Calculated properties

| Formula | Symmetry | Case | measured | Theory | Remark | Result |
|---|---|---|---|---|---|---|
| AgAu5 | C2/m | - | - | r²SCAN | - | volume 17.5 Å^3/atom |
| Ag2BeSiO4 | Pca21 | - | - | r²SCAN | - | heat of formation -1.92 eV atom⁻¹ |
| FeB₂O₄ | P2₁/c, monoclinic | - | - | r²SCAN | - | largest local moment 3.37 μ_B; μ0M 0.00 T; energetic preference for ferromagnetism over the lowest-lying alternative ordering -5 meV per magnetic atom |
| Sc₃Hf₂Sb₃ | Cmcm, orthorhombic | - | - | r²SCAN | - | rigidity modulus 42 GPa; Young modulus 106 GPa |
| Ba₈ScZr₇O₂₄ | Pm3̄m, cubic | - | - | r²SCAN0 | - | magnetization M 0.03 μB/atom |
| LiNiVO4 | Imma | - | LiNiVO4 (spinel, Fd-3m): density 4.328 g/cm³ (X-ray density) | HSE06 | - | calculated minimum vertical gap between the valence and conduction bands 4.31 eV; crystal density 4.37 g/cm³; decomposition energy ΔEd (compound minus competing phases) 3 meV atom⁻¹ |
| ScO2 | C2/m | - | - | r²SCAN | - | crystal density 4.04 g/cm³; decomposition energy ΔEd (compound minus competing phases) 77 meV atom⁻¹; E_coh per atom 6.38 eV atom⁻¹ |
| AgSn₃Se₄ | Cmmm, orthorhombic | - | - | RPBE | on (010) | Cdl (RPBE) 14.2 μF/cm²; RPBE potential of zero charge U_PZC -0.23 V |
| Ba₂MnRuO₆(201) surface | C2/m, monoclinic | - | - | r²SCAN | - | VBM depth below vacuum 2.92 eV |
| Ho₃Er₃MnBi₂ | P6̄2m, hexagonal | - | - | r²SCAN | - | volume 28.0 Å^3/atom |
| Pd₄Cu₃Si(001) surface | I4/mmm, tetragonal | - | - | r²SCAN | - | surface energy γ 1.65 J/m2 |
| BiIn3S4 | Cc | - | - | r²SCAN+rVV10 | - | bulk modulus B0 37 GPa |
| Co₃Ni₂ | R3̄m, rhombohedral | - | - | r²SCAN | - | volume 10.7 Å^3/atom |
| K2CuCl5 | Pnma | (102) surface | - | r²SCAN+rVV10 | - | VBM depth below vacuum 6.31 eV |
| CdZnSeS | R3m | - | - | r²SCAN | - | volume 23.9 Å^3/atom |
| MgMo₂O₇ | P2₁/c, monoclinic | Fe in an interstitial position | - | r²SCAN | - | Fe–host binding energy for a single guest atom -1.67 eV; effective volume of one added iron atom 5.2 Å³; M_tot(host cell + one Fe atom) − M_tot(host cell) 2 μ_B |
| Re3Co | P63/mmc | (0001) surface | - | r²SCAN | - | work function Φ 5.25 eV |
| Ti₃Ir₃Al₂ | P4/mmm, tetragonal | - | - | r²SCAN | the magnetic order is undecided | largest local moment 0.57 μ_B; μ0M 0.05 T; abs(P(EF)) 5 %; energetic preference for ferromagnetism over the lowest-lying alternative ordering -3 meV per magnetic atom |
| Sc₁₀Ga₃Sb₃ | P6̄2m, hexagonal | - | - | r²SCAN+rVV10 | - | crystal density 4.90 g/cm³; decomposition energy ΔEd (compound minus competing phases) -4 meV atom⁻¹; E_coh per atom 4.55 eV atom⁻¹; DOS at EF 0.57 per eV per atom |
| BaCaAl₄O₈ | Imm2, orthorhombic | - | - | HSE06 | - | calculated minimum vertical gap between the valence and conduction bands 6.67 eV; calculated band gap with SOC 6.33 eV; crystal density 3.72 g/cm³; decomposition energy ΔEd (compound minus competing phases) -9 meV atom⁻¹ |
| AlB2-type ThAl₂ | - | - | - | r²SCAN | - | calculated Eg 0.00 eV |
| Co₃Ru | Pm3̄m, cubic | - | - | r²SCAN | - | bulk modulus B0 207 GPa |
| ZrCuSn₂(113) surface | P4/nmm, tetragonal | - | - | r²SCAN | - | surface energy γ 1.10 J/m2 |
| HoFe2Ge2 | I4/mmm | - | - | r²SCAN | - | rigidity modulus 58 GPa; Young modulus 149 GPa |
| AgInTeSe | I2₁2₁2₁, orthorhombic | - | - | HSE06+D3 | - | calculated Eg 1.04 eV |
| Hg₂CdI₆ | C2/c, monoclinic | - | - | G0W0 from r²SCAN (with r²SCAN's spin-orbit coupling added) | - | calculated min. direct gap (G0W0, incl. SOC) 2.85 eV; calculated energy difference between the lowest direct and fundamental quasiparticle gaps (G₀W₀ including spin–orbit coupling) 0.00 eV |
| ordered ZrSe₁.₅S₁.₅ | Pm, monoclinic | - | - | the single-layer tool (HSE06, on r²SCAN+D4's structure) | - | HSE06 band gap of the free-standing monolayer 1.36 eV |
| ZrNF | R3̄m, rhombohedral | - | - | HSE06 | - | calculated minimum vertical gap between the valence and conduction bands 3.19 eV; calculated band gap with SOC 3.19 eV |
| YAlSe₃ | Pm, monoclinic | - | - | derived from HSE06, and from the study of doping limits (r²SCAN, against HSE06's band edges) | - | energy difference between the n-type and p-type doping limits 2.30 eV |
| L21 Pd₂HfAl(211) surface | - | - | - | r²SCAN | perhaps lowered by a distortion | surface energy γ 1.78 J/m2 |
| Ba₂Zn₃ | Immm, orthorhombic | - | - | r²SCAN+rVV10 | - | crystal density 5.39 g/cm³; decomposition energy ΔEd (compound minus competing phases) -3 meV atom⁻¹; E_coh per atom 2.11 eV atom⁻¹; DOS at EF 0.55 per eV per atom |
| La₄PdCu₃ | Pmm2, orthorhombic | - | - | PBEsol | - | bulk modulus B0 54 GPa |